Crystal  Symmetry  Case  Theory  Result
Ba2Cu3InGe4  P-4m2  -  r2SCAN  per-atom electron population of the occupied In(5p) states 2.2; occupied In 5p band center relative to the Fermi level -4.10 eV; per-atom electron population of the occupied Ge(4s) states 1.6; occupied Ge 4s band center relative to the Fermi level -8.17 eV; per-atom electron population of the occupied Ge(4p) states 3.3; occupied Ge 4p band center relative to the Fermi level -2.53 eV
La6PtSb2  P-62m  -  r2SCAN+rVV10  formation energy from the elements -1.0 eV per atom
NiCu3Al4  P4/mmm  -  r2SCAN  per-atom electron population of the occupied Ni(3d) states 9.0; occupied Ni 3d band center relative to the Fermi level -2.68 eV; per-atom electron population of the occupied Cu(3d) states 9.7; occupied Cu 3d band center relative to the Fermi level -4.61 eV; per-atom electron population of the occupied Al(3p) states 2.5; occupied Al 3p band center relative to the Fermi level -4.89 eV
Li2HgInF8  I-4m2  -  r2SCAN  atomic volume 13 Å³/atom
CuAl  C2/m  -  r2SCAN  optical absorption per unit volume of a small spherical particle in water between 400 and 700 nm 8.2 μm²/μm³; optical absorption per unit volume of a small spherical particle in water between 700 and 1350 nm 3.6 μm²/μm³
CaCuZnSn2  I-4m2  recoil-free γ-ray resonance absorption by tin-119  r2SCAN  δIS (Sn, rel. to CaSnO3 or SnO2) 1.80 mm/s; nuclear quadrupole splitting of Sn -0.68 mm/s; electric field gradient (EFG) Vzz at tin nuclei 8.18 ×10²¹ V/m²; Sn quadrupolar asymmetry parameter ηQ 0.23
Hf2MnFe  P4/mmm  -  r2SCAN  λ at the reflectance dip 600 nm; reflectivity at the dip wavelength 37 %
CsLiMoBr6  C2  -  r2SCAN+U+rVV10  hole mass 12° off [10−1] 5.5 m_0; hole effective mass along [010] 6.0 m_0; hole mass 2° off [101] 8.5 m_0
Hf3Co2Au  P4/mmm  -  r2SCAN  formation energy from the elements -0.4 eV per atom
K2Fe(TeO4)2·2H2O  P-1  -  r2SCAN+U shifted to the HSE06 gap  refractive index in the long-wavelength limit 1.75; high-frequency relative permittivity 3.06; index of refraction n for 589 nm light 1.82; Δn(λ → ∞) 0.068; double refraction for 589 nm light 0.148; direct absorption onset at α = 1 μm⁻¹ 2.28 eV
FrInPb  P4/nmm  -  r2SCAN  average imaginary part of the interband relative permittivity (800–2500 nm) 10
monoclinic CaSi2O5  -  -  HSE06  computed E_gap 7.0 eV